compound; symmetry; case; method; remark; result
amorphous SiO2 capped with amorphous ZrO2; -; "Zr atom (bonded to 6 O at 1.97 to 2.82 Å; 5.2 Å into the amorphous ZrO2 from the interface) in a stack"; HSE06 ΔSCF; "atoms' shifts narrowly missed their lab check; one small model of the interface"; core-level Zr 3d binding-energy shift (relative to the mean line inside the amorphous ZrO2) -0.30 eV
diamond cubic elemental silicon; #227; Pt-B pair (Pt_Si–B_Si), charge 0, Cs but nearly C3v symmetry, local vibrational mode: the 2nd highest of 2; r²SCAN; -; "harmonic wavenumber 567 cm-1; harmonic wavenumber (64-site cell, one k-point) 562 cm-1; harmonic wavenumber (¹⁰B in place of ¹¹B at the defect's B) 587 cm-1"
lutetium and niobium co-doped tetragonal-phase ZrO2 (P42/nmc), at 6.25% and 6.25% of cation sites, respectively; -; unstressed, disorder represented by a single Zr28Lu2Nb2O64 quasirandom cell; r2SCAN+rVV10; this method missed its lab check; "mean static permittivity (at fixed strain) 45.3; lowest principal static permittivity (at fixed strain) 19.7; middle principal static permittivity (at fixed strain) 55.0; highest principal static permittivity (at fixed strain) 61.0"
amorphous In-Ga-Zn oxide (In:Ga:Zn = 1:3:2); -; Zn atom (bonded to 4 O at 1.97 to 2.14 Å), defect-free, quenched sample 5; r2SCAN with semicore states; "such values missed their lab check; a learned potential made the glass"; quadrupole coupling C_Q of ⁶⁷Zn -19.1 MHz
HBr-mediated In–As bond scission in the InAs model cluster InCl2(H2O)-AsH2 in water; -; extra explicit H2O: 3, etchant: 1 mol/L, preassociated, pathway: metal binds incoming ligand first; r2SCAN-D4/SMD//B3LYP-D4; "this method missed its lab check; includes the metal's uptake of water; the metal may hold too few waters"; "Gibbs energy of the reactant complex relative to the separated reactants (25 °C) 15.2 kJ/mol; Gibbs energy of the first transition state relative to the separated reactants (In-Br forms, 25 °C) 27.8 kJ/mol; Gibbs energy of the first intermediate relative to the separated reactants (with the bond whole and a new group other than water on the metal, 25 °C) -14.9 kJ/mol; Gibbs energy of the second transition state relative to the separated reactants (H transfer, 25 °C) 30.8 kJ/mol; Gibbs energy of the second intermediate relative to the separated reactants (with the bond whole and a new group other than water on the metal, 25 °C) -1.9 kJ/mol; Gibbs energy of the third transition state relative to the separated reactants (In-As breaks, 25 °C) 7.8 kJ/mol"
ring-opening step cyclo[C(CHC)CCHCHCCH(O)]* -> CCHCHCC(CHC)CHO* on the Ru(10-15) surface; -; -; harmonic transition-state theory on RPBE//rev-vdW-DF2; -; "log10 of the forward rate constant in s⁻¹ (200 °C) 5.8; log10 of the forward rate constant in s⁻¹ (300 °C) 7.1; log10 of the forward rate constant in s⁻¹ (400 °C) 8.1; log10 of the backward rate constant in s⁻¹ (300 °C) -1.3"
a-SiCN:H with 39 at.% H (modeled as Si36N22C28H54); -; one Ar atom, in the limiting constriction of one cell, whose centre lies 2.02 Å from the nearest atom of the undistorted network, shortest contact 2.22 Å for Ar···H; rev-vdW-DF2 on r2SCAN+rVV10 geometries; "not checked against measurements; the glass is a bond-switching model"; "barrier to permeation (highest point of the easiest path through the glass, relative to the free gas) 0.69 eV; barrier to diffusion (highest point of the easiest path through the glass, relative to the lowest site) 0.74 eV"
a-InGaZnO4 (cooling rate 3 K/ps); -; "Ga atom (bonded to 4 O; 3.55 Å from the defect) at interstitial H (charge -1; as a hydroxyl; nearest metals Zn at 2.3 Å, Zn at 2.6 Å, Zn at 2.6 Å, In at 2.7 Å and Zn at 2.9 Å)"; r²SCAN; "such values missed their lab check; a learned potential made the glass; metals trap two of the electrons, and in HSE06 such forms are almost never as stable as charge +1; includes a lasting rearrangement of the glass"; "quadrupole coupling C_Q of ⁷¹Ga 17.9 MHz; field-gradient asymmetry η 0.27"
the gas-phase reaction TaCl4(OPh) → TaCl4 + OPh; -; -; a collision-limit estimate on ωB97M-V//PBE0-D3(BJ); not checked against measurements; "log10 of an upper bound on the high-pressure rate constant in s⁻¹ (200 °C) -13.7; log10 of an upper bound on the high-pressure rate constant in s⁻¹ (300 °C) -7.9; log10 of an upper bound on the high-pressure rate constant in s⁻¹ (400 °C) -3.9"
HfAl; #63; Al on the Hf site (Al_Hf); RPBE + defect scattering theory; not checked against measurements; residual resistivity in the dilute limit (averaged over directions) 30.7 μΩ cm per at.%
α-gallium mononitride; -; Ga self-interstitial (Ga_i), charge +2, spin 1/2, about C3v symmetry, nucleus: Ga with 3 N at 1.94 to 1.95 Å and 6 Ga at 2.43 to 2.51 Å, part of the defect and with the most spin; PBEsol on HSE06 geometries; -; "quadrupole coupling eQVzz/h of ⁶⁹Ga 1.70 MHz; net spin on the atom (in its Voronoi cell) 0.287 electrons"
amorphous ternary oxide containing indium and zinc in a mole ratio of 1 to 5; -; metal atom (of those within 4 Å) whose 1s level changes most at an O vacancy (charge +2); LAK on r2SCAN geometries; "such values missed their lab check; a learned potential made the glass; some sites include a lasting rearrangement of the glass"; "size of the quadrupole coupling C_Q of ⁶⁷Zn (mean over 7 sites where that is Zn) 41.3 MHz; size of the quadrupole coupling C_Q of ⁶⁷Zn (lowest of 7 sites where that is Zn) 12.2 MHz; size of the quadrupole coupling C_Q of ⁶⁷Zn (highest of 7 sites where that is Zn) 59.7 MHz; scatter (1σ) of the size of the quadrupole coupling C_Q of ⁶⁷Zn (over 7 sites where that is Zn) 20.0 MHz"
thermal AB cycle for Ir ALD on Ir(211) (A: (MeCp)Ir(chd), B: H2O); -; doses: 10 Pa for 2 s then 100 Pa for 10 s, with 5 s purges, chd: 1,3-cyclohexadiene; a mean-field microkinetic model on r2SCAN+rVV10//rev-vdW-DF2 (worse than guessing on published processes); "this model missed its lab check; every site acts as a step edge in the model; the precursor already loosens a ligand as it lands; the model has no sink for the precursor's carbon, so any that stays limits growth; self-limited growth, with solid C favoured"; net Ir growth per cycle (300 °C) 9.1 atoms/nm²
the gas-phase dissociative ionization e⁻ + SnCl(NH2)2 → SnCl(NH2) + NH2⁺ + 2 e⁻; -; -; ωB97M-V//ωB97X-D3(BJ); not checked against measurements; thermochemical threshold energy at 0 K 12.28 eV
Mo3Zn surface alloy on Mo(110), confined to the top layer; -; -; PBEsol; the added element's arrangement is assumed; work function 4.5 eV
amorphous HfO2 with 6.7 OH per nm²; -; "tetrakis(dimethylamido)hafnium adsorbed on a full inhibitor layer of aniline (bound by aniline + OH* → C6H6N* + H2O; 4.2 per nm²), less one molecule per cell,, 1.19 nm² cell, gas at 10 Pa"; transition-state theory on optB88-vdW//r2SCAN+rVV10; "not checked against measurements; one patch of a glass that a learned potential made; with estimated vibrations"; log10 of the equilibrium fractional coverage by the intact molecule, ignoring reactions (250 °C) -4.9
Al (aluminium); #225; free-standing (100) slab, 0.4 nm thick,, 2 monolayers, 300 K, transport along [011]; r²SCAN; not checked against measurements; "ballistic conductance per width (Fermi level shifted by -0.2 eV) 8.56 G₀/nm; ballistic conductance per width (Fermi level shifted by -0.1 eV) 8.59 G₀/nm; ballistic conductance per width (Fermi level shifted by +0.1 eV) 8.66 G₀/nm; ballistic conductance per width (Fermi level shifted by +0.2 eV) 8.67 G₀/nm"
Ni in place of one Si atom in the top plane of the Si-terminated MnP-type RhSi(011) surface; -; unit cell with b < a < c; r2SCAN+rVV10 on rescaled rev-vdW-DF2 geometries; the same calculation in rev-vdW-DF2 missed its lab check on pure metals; "substitution energy (Ni taken from ferromagnetic solid Ni, Si returned to solid Si) 2.50 eV; segregation energy (from the like site 4.2 Å deep, negative if this site is favored) -0.38 eV"
ordered In0.125Al0.875N; #8; Ag interstitial (Ag_i), alloy with an ordered atomic arrangement; HSE06; "a lower state may be missing; a charge may not be stable; a further charge may be stable; this method missed its lab check"; "highest stable charge 2 e; lowest stable charge -1 e"
gaseous SiH3Br; -; name: bromosilane; binary-encounter-Bethe (BEB) theory on Hartree-Fock orbitals with an ωB97M-V threshold; not checked against measurements; "electron-impact ionization rate coefficient (Maxwellian electrons, kT = 2 eV) 2.2e-16 m³/s; electron-impact ionization rate coefficient (Maxwellian electrons, kT = 3 eV) 1.9e-15 m³/s; electron-impact ionization rate coefficient (Maxwellian electrons, kT = 5 eV) 1.3e-14 m³/s; electron-impact ionization rate coefficient (Maxwellian electrons, kT = 10 eV) 6.5e-14 m³/s"
Ag (metallic silver); #225; free-standing (111) slab, 4.98 nm thick,, 21-atomic-layer-thick film; RPBE on rescaled r2SCAN geometries; not checked against measurements; "excess energy over the bulk crystal (0 K) 0.024 eV/atom; excess energy per nominal surface area (0 K) 0.54 J/m²"
Au; Fm-3m; in shear on (110) along [1-10], other stresses relaxed; PBEsol; "the same calculation in r2SCAN missed its lab check; so low a stress is rough, and there may be a later peak"; ideal shear strength (first peak of the true stress) 0.94 GPa
reaction in which HF2⁻, accompanied by NH4⁺, splits the Si–N bond of the silicon nitride model fragment Si(NH2)3-N(SiH3)2 in an aqueous medium; -; reactants plus 3 explicit H2O, preformed etchant complex conc. 1 M, associative mechanism; LC-ωPBE-D3(BJ)/SMD//B3LYP-D4; "this method missed its lab check; the change with temperature is unreliable; probably overstates the barrier, as another protonated group would leave first; a lower path may exist; ωB97M-V's Si-N barriers are far below those from measured etch rates"; log10 of the Eyring rate per bond in s⁻¹ (80 °C, 1 mol/L of preassociated etchant) -3.8
SiH3SiH2/TaSi2(10-12) (Si-terminated); -; -; rev-vdW-DF2; this method missed its lab check; formation energy (against SiH4(g) and H2(g)) -1.40 eV
cleavage of the RuHCl–Cl bond in gas-phase RuHCl2; -; -; PBE0-D3(BJ)//ωB97X-D3(BJ); "not checked against measurements; a ground state's spin is unsure"; bond dissociation energy at 0 K 3.88 eV
dissociation of an isolated AlH2F molecule into AlH2 and F⁻ upon capture of a free electron; -; -; CCSD(T)//ωB97X-D3(BJ); not checked against measurements; thermochemical threshold energy at 0 K 3.50 eV
surface reaction Co(CO)3(NO)_ads → Co(CO)2(NO)_ads + CO_ads at the Al/Co-terminated (110) surface of CoAl; -; -; harmonic transition-state theory on rev-vdW-DF2; this method missed its lab check on barriers; "log10 of the forward rate constant in s⁻¹ (200 °C) 10.3; log10 of the forward rate constant in s⁻¹ (300 °C) 10.6; log10 of the forward rate constant in s⁻¹ (400 °C) 10.8; log10 of the backward rate constant in s⁻¹ (300 °C, per site at unit coverages) -2.3; log10 of the reaction probability per collision from the gas (300 °C) 0.0"
calcium- and silicon-codoped wurtzite AlN, with 16.7% and 16.7% of cation sites occupied, respectively; -; (0001) epitaxial film, +3% biaxial strain, alloy modeled by one Al32Ca8Si8N48 SQS; r²SCAN; the same calculation in r2SCAN+rVV10 missed its lab check; electromechanical coupling kt² 9.8 %
the aqueous conversion of [In(HO2)(OH)(H2O)4]⁺ (octahedral, singlet, ligand bound by 1 O, protonated at O) to [In(HO2)(OH)(H2O)3]⁺ (trigonal bipyramidal, singlet, ligand bound by 1 O, protonated at O); -; "balanced by liquid water; ligand, in any protonation state: peroxide"; PBE0-D3(BJ)/SMD//B3LYP-D4 with no outer waters; not checked against measurements; standard Gibbs energy change at 25 °C 11.8 kJ/mol
β-trisilicon tetranitride; -; Se-for-N substitution (Se_N), isotropic average, 1 × 10²⁰ cm⁻³ defects of charge +1 at the N(2c) site on the C3 axis, excluding scattering by free carriers; PBEsol (partly with r2SCAN force constants) + T-matrix and Boltzmann transport; "the same calculation in r2SCAN missed its lab check on dopants that give free carriers; the defect's scattering is probably a little low; this method makes the pure crystal's conductivity far too high; a defect's relative effect may be much too large"; reduction of the lattice thermal conductivity at 300 K 56 %
GaN (P63mc) with Ge on 6.25% of the Ga sites (2.7×10²¹ cm⁻³); -; periodic array of neutral dopants, at the undoped r2SCAN lattice, no spin-orbit coupling; r²SCAN; the same calculation in HSE06 missed its lab check; computed change in the band gap on doping (between the host-like band edges) -0.189 eV
calcium-doped tetragonal Hf0.5Zr0.5O2 (space group P42/nmc) with Ca on 3.12% of its cation sites and compensating vacancies on 1.56% of its O sites; -; unstressed, disorder represented by a single Zr16Hf15CaO63 quasirandom cell; LDA; not checked against measurements; mean optical permittivity 5.35